* C vacancy with added 3 H near the interface of SiO2 on the polar faces of 4H-SiC, at a depth of 3.8 Å in 4H-SiC, measured from interface 1 between its Si face (0001) and SiO$_{2}$: r2SCAN meta-GGA (remark: one site in one model; not checked against measurements) binding energy (positive if bound) relative to 3 separate atoms of interstitial H 7.0 Å into the 4H-SiC (Fermi level at the VBM of 4H-SiC) 2.76 eV, binding energy (positive if bound) relative to 3 separate atoms of interstitial H 7.0 Å into the 4H-SiC (Fermi level at mid-gap of 4H-SiC) 7.64 eV, binding energy (positive if bound) relative to 3 separate atoms of interstitial H 7.0 Å into the 4H-SiC (Fermi level at the CBM of 4H-SiC) 3.58 eV